DFT results

| Compound | Symmetry | System | Theory | Remark | Lowest optical-branch frequency at the BZ center (negative for an imaginary mode) [cm^-1] |
|---|---|---|---|---|---|
| alpha-GeTe | R3m | at 1.5 GPa | PBEsol | - | 73.25 |
| tetragonal RuFe2Pt | P4/mmm | - | MACE-MPA-0 (machine-learned potential) | not the ground state | 102.8 |